the reaction Mo((CH3)3CN)2(N(CH3)2)2* → Mo((CH3)3CN)(N(CH3)2)2* + (CH3)3CN* on Mo(110) precovered with 4.6 H per nm² (in-plane cell area 1.75 nm²) was studied in harmonic transition-state theory on rev-vdW-DF2 (remark: this method missed its lab check on clean surfaces' barriers; may be too fast, as any rise to the separated fragments isn't counted), where its lg(k_fwd/s⁻¹) at 200 °C equals 7.9, its lg(k_fwd/s⁻¹) at 300 °C equals 8.9, its lg(k_fwd/s⁻¹) at 400 °C equals 9.6 and its decadic logarithm of the reactive sticking coefficient at 300 °C in the absence of blocking by the layer equals 0.0.

Within harmonic transition-state theory on optB88-vdW//rev-vdW-DF2, HCl* → Cl* + H* on Cl-precovered Ru(0001) (7.9 Cl atoms/nm²) (in-plane cell area 1.02 nm²) (remark: the same calculation in rev-vdW-DF2 missed its lab check on clean surfaces' barriers) is found to have a lg(k_fwd/s⁻¹) at 200 °C of 7.7, a lg(k_fwd/s⁻¹) at 300 °C of 8.5, a lg(k_fwd/s⁻¹) at 400 °C of 9.0, a common logarithm of the rate constant of the back reaction in s⁻¹ per site, at 300 °C and unit coverages of 8.7 and a decadic logarithm of the reactive sticking coefficient at 300 °C in the absence of blocking by the layer of -4.0.

Within harmonic transition-state theory on r2SCAN+rVV10//rev-vdW-DF2, the reaction Rh(acac)(cod)* + H* → Rh(cod)* + Hacac* on Rh(111) precovered with 10.2 H per nm² (1.57 nm² cell, Hacac: acetylacetone (enol), acac: acetylacetonate, cod: 1,5-cyclooctadiene) (remark: the same calculation in rev-vdW-DF2 missed its lab check on clean surfaces' barriers; the barrier may be too low, as DFT didn't follow the whole path; DFT didn't follow the whole path; the slab's lower magnetic state isn't used; may be too fast, as any rise to the separated fragments isn't counted) is found to have a log10(kf/s⁻¹) at 200 °C, per site at unit coverages of -0.8, a log10(kf/s⁻¹) at 300 °C, per site at unit coverages of 1.9 and a log10(kf/s⁻¹) at 400 °C, per site at unit coverages of 3.8.